Simulation summary

harmonic transition-state theory on optB88-vdW//rev-vdW-DF2 run on reaction Ni(CH2CHCH2)(Cp)* → Ni(CH2CHCH)(Cp)* + H* on Ni-terminated δ-Ni2Si(100) (axes b < a < c) precovered with 1.9 CH2CHCH2 per nm², surface cell area 1.05 nm² (remark: the same calculation in rev-vdW-DF2 missed its lab check on clean surfaces' barriers; the layer rearranges into a higher form than its reference, and a lower one may exist; may be too fast, as any rise to the separated fragments isn't counted) finished: log10 of the reactive sticking coefficient at 300 °C, neglecting site blocking by the layer = 0.0
rev-vdW-DF2 run on SiH3 on N(CH3)2-covered, Si-terminated TaSi2(10-12) (N(CH3)2 coverage 3.9 nm⁻²), surface cell area 1.53 nm² (remark: the surface itself rearranges; the layer rearranges into a higher form than its reference, and a lower one may exist) finished: shortest Si(adsorbate)–Si(surface) bond length = 2.54 Å, closest Si(ads)–Ta(surf) contact = 2.59 Å, closest H(ads)–Ta(surf) contact = 1.86 Å, longest Si–H bond in the adsorbed species = 1.85 Å
HSE06 run on Ge (germanium), bismuth–oxygen defect pair (Bi(Ge)–O(i)), spin magnetic moments of 1 and 0 μB in charge states 0 and -1, respectively (remark: one charge is never the lowest (negative U); the pair isn't bound at some charges; such values missed their lab check) finished: reorganization energy in charge state 0, from the optimized geometry of charge state -1 = 0.23 eV, Huang-Rhys parameter for charge state 0, from the relaxed geometry of charge state -1 = 24, effective mode energy in charge state 0, one-dimensional 0/-1 configuration coordinate = 10 meV, reorganization energy in charge state -1, from the optimized geometry of charge state 0 = 0.41 eV, Huang-Rhys parameter for charge state -1, from the relaxed geometry of charge state 0 = 27, effective mode energy in charge state -1, one-dimensional 0/-1 configuration coordinate = 15 meV
r2SCAN run on NbP (I41md), free-standing 1.84 nm thick (100) film, 11 atomic layers, 300 K, current along [010] (remark: not checked against measurements; magnetic here, unlike the bulk, perhaps spuriously; functionals differ widely on its moments; very sensitive to the Fermi level) finished: G_ball/W (ΔEF = -0.2 eV) = 7.06 G₀/nm, G_ball/W (ΔEF = -0.1 eV) = 6.29 G₀/nm, G_ball/W (ΔEF = +0.1 eV) = 3.43 G₀/nm, G_ball/W (ΔEF = +0.2 eV) = 4.77 G₀/nm
LAK with a full core hole on r2SCAN geometries run on amorphous In-Zn oxide (In:Zn = 1:2), O atom (neighbours Zn at 2.00 Å (which has 4 O), In at 2.09 Å (5 O), In at 2.21 Å (6 O), Zn at 2.33 Å (5 O)), defect-free, quenched sample 1, 1 eV broadening, energy scale calibrated to ZnO's measured peak (remark: not checked against measurements; a learned potential made the glass) finished: O K-edge absorption cross section at the 1st of 4 peaks = 0.98 Mb, X-ray absorption cross-section σ at the 2nd of 4 O K-edge peaks = 0.69 Mb, O K-edge absorption cross section at the 3rd of 4 peaks = 0.67 Mb, O K-edge NEXAFS peak height (absolute cross section, 4th of 4 peaks) = 0.39 Mb
PBEsol run on cubic Co (cobalt) (Fm-3m, cubic), [011] step on the (100) surface, vicinal model: unreconstructed (5 -1 1), single-height steps, terrace width = 6.1 Å (remark: the same calculation in r2SCAN+rVV10 missed its lab check) finished: E_step per period along the step = 221 meV, step energy per unit length = 90.1 meV/Å
r2SCAN+rVV10 run on wurtzite ZnO co-doped with Na (8.33% of cation sites) and B (8.33% of cation sites), no applied stress, one SQS realization with cell contents Zn40Na4B4O48 finished: mean Zn charge state from Bader partitioning, positive for electron loss = 1.29 e, mean Na charge state from Bader partitioning, positive for electron loss = 0.86 e, mean B charge state from Bader partitioning, positive for electron loss = 2.41 e, mean O charge state from Bader partitioning, positive for electron loss = -1.35 e
rev-vdW-DF2//r2SCAN+rVV10 run on Si2Cl6 adsorbed on bare In0.5Ga0.5As(110), coverage 0.69 per nm², intact (remark: the same calculation in r2SCAN+rVV10 missed its lab check; the alloy is an ordered stand-in; at best metastable, as a reacted form is lower in r2SCAN+rVV10) finished: adsorbate binding energy Eb (more negative = stronger binding) = -0.71 eV
transition-state theory on r2SCAN+rVV10 run on Si(100)-(2×1), with one I on each dimer atom, etch step (*Si)2(*SiI)SiI + HF(g) → (*Si)2SiIF + *SiHI (HF breaking the Si-Si dimer bond), 1.18 nm² cell (remark: this method missed its lab check on barriers; a higher saddle may lie on the way; a lower path may exist; includes the strain of a crowded layer) finished: log10 reaction rate (s⁻¹ per free site, from gas, 1 Torr, 25 °C) = -31.7, log10 reaction rate (s⁻¹ per free site, from gas, 1 Torr, 250 °C) = -16.8, log10 reaction rate (s⁻¹ per free site, from gas, 1 Torr, 600 °C) = -8.8, base-10 logarithm of the first-order rate constant in s⁻¹ for reaction of the adsorbed reactant at 25 °C = -26.7, base-10 logarithm of the first-order rate constant in s⁻¹ for reaction of the adsorbed reactant at 250 °C = -10.4
r2SCAN+rVV10 run on HfAl2O5 in non-crystalline form, reaction Hf-O + NH3 → Hf-NH2 + H-O of one molecule with one Hf-O bond, at one Hf–O–Hf linkage of 139°, 1.96 Å breaking bond selected for a low-energy final state, target Hf bonded to 6 O, leaving O to 2 Hf (remark: a learned potential made the glass) finished: theoretical Γ-point band gap of the cell before the molecule is introduced = 4.72 eV, theoretical band gap Eg of the simulation cell (Γ point, pre-reactive complex) = 4.21 eV, theoretical supercell band gap at Γ in the product state = 4.82 eV
r2SCAN+rVV10 run on wurtzite AlN co-doped with Zn (16.7% of cation sites) and Si (16.7% of cation sites), (0001) epitaxial film, +3% biaxial strain, alloy modeled by one Al32Zn8Si8N48 SQS, polarization reversal of 48 formula units along the lowest path found without constraints finished: volume per cation at the transition state = 21.80 Å3, c/a at the transition state = 1.550, theoretical band gap (at the transition state) = 2.63 eV
r2SCAN+rVV10 run on α-cristobalite SiO2(101) with 4.9 NH2 per 100 Å², etch step (*O)2Si(OH)2 + H2O(g) + H2O(g) → (*O)Si(OH)3 + *OH + H2O(g) (H2O breaking the Si-O back bond, with a second H2O as the proton's relay; once the site has reacted with 1 H2O), 1.63 nm² surface cell (remark: the surface is metastable, as it has a lower form) finished: interatomic distance between the newly bonded Si and O atoms in the product = 1.65 Å, interatomic distance between the newly bonded O and H atoms in the product = 0.96 Å
PBEsol ΔSCF on r2SCAN geometries run on tetragonal HfSiO4 (hafnium orthosilicate) (I4_1/amd, tetragonal), phosphorus–yttrium defect pair (P(Si)–Y(Hf)), charge 0, atom: Y with 8 O at 2.22 to 2.43 Å, part of the defect (remark: such values missed their lab check, which had only other elements) finished: Y 3d XPS chemical shift vs. Y on the Hf site (q = -1) = 0.47 eV
B3LYP-D4/C-PCM run on cleavage of the Si–Ge bond by aqueous OH⁻ in the Si(GeH3)(OH)2-GeH3 cluster model of SiGe, 4 additional explicit water molecules, 1 M etchant, associative mechanism (remark: this method missed its lab check; ωB97M-V's barriers for Ge and SiGe are far above those from measured etch rates) finished: Gibbs energy change at 25 °C on going from the structure at the foot of the ωB97M-V barrier to the one at its top = 70.4 kJ mol⁻¹
HSE06 run on a Si dangling bond (backed by three C) with added SH near the interface of Al2O3 on 4H-SiC(0001), 0.9 Å into the 4H-SiC from interface 1, the Si face, (0001), of 4H-SiC against Al2O3 (remark: one site in one model; the passivant also bonds to other atoms; its depth differs with its charge) finished: net spin polarization N↑ − N↓ in charge state 0 = 0.00 Bohr magnetons
r2SCAN run on 2H-WS2 (P63/mmc), Mo on W's site next to interstitial H, 2H polytype, at the measured lattice, charge +1, Cs symmetry, local vibrational mode: the 3rd highest of 5 finished: harmonic vibrational wavenumber = 746 cm^-1, harmonic LVM frequency ω after D-for-H substitution at the defect = 543 cm^-1